RuO4 (C2/c), at 3 gigapascals
functional: HSE06+D3
me*: 2.24 m₀

Ta2Li2SeO3 (P3m1)
functional: GGA-PBEsol
remark: doubtful
me*: 0.54 m₀

NaLiNb2S4 (P-3m1)
functional: TM
me*: 0.57 m₀

AuCs4I2Cl (P-1)
functional: r²SCAN
remark: doubtful
me*: 0.71 m₀

Cu6Si2O7 (C2/m)
functional: HSE
me*: 0.81 m₀

BaSrTl2I6 (R3), +4.5% uniaxial strain along [0001], other dimensions held
functional: r²SCAN
me*: 1.10 m₀

CoKC4O4 (I-4)
functional: r²SCAN
remark: doubtful
me*: 3.72 m₀

C32H22CuN8O4S4 (P1)
functional: rVV10+SOC
remark: doubtful
me*: 2.74 m₀

TlHF2 (R-3m)
functional: N12
me*: 0.64 m₀

AsNO (Cc), in the PNO lattice
functional: GLLB-SC
me*: 0.49 m₀

AlGaBP3 (Imm2), in the InAlBP3 lattice
functional: BLYP
remark: doubtful
me*: 0.35 m₀

YSc6InN8 (C2/m)
functional: BLYP
me*: 0.29 m₀

Al3InP2Sb2 (Cmm2)
functional: r²SCAN
me*: 0.22 m₀

BiInNaCs (R3m)
functional: HLE17
remark: doubtful
me*: 0.72 m₀

Al3In2P5 (R3m), (10-10)-plane biaxial strain: +0.75%
functional: GGA-PBEsol
me*: 0.36 m₀

ZrS3 (P2_1/m), -2.25% uniaxial strain parallel to [001]
functional: r2SCAN+rVV10
me*: 0.77 m₀

C2H8Cl2N4S2Zn (P-1)
functional: r2SCAN+D3(BJ)
remark: doubtful
me*: 4.32 m₀

C2I4O2Pt2 (C2/c), (001)-plane biaxial strain: -1.5%
functional: r2SCAN+D3(BJ)
remark: doubtful
me*: 1.98 m₀

Bi4Sr4K2RbCs (I4mm), (001)-plane biaxial strain: +1.6%
functional: HSE
me*: 0.17 m₀

TaLaO4 (I4_1/amd)
functional: r²SCAN
me*: 0.73 m₀

Pb3SeO6 (R-3), on the lattice of Ba3SeO6
functional: WC
remark: doubtful: the gap is so narrow that the bands may be inverted
me*: 0.38 m₀

C4H10N4O2 (P-1)
functional: HSE06+D3
me*: 1.12 m₀

gamma-GaSe (R3m), +1.5% uniaxial strain along [11-20], other dimensions held
functional: rev-vdW-DF2
me*: 0.09 m₀
lab value: unstrained GaSe (phase not stated): electron mass 0.5 m_e (in the basal plane)

TlScF6 (R-3)
functional: HSE
remark: doubtful: it relaxed to a cell whose proportions differ from the given one's by over 8%
me*: 0.84 m₀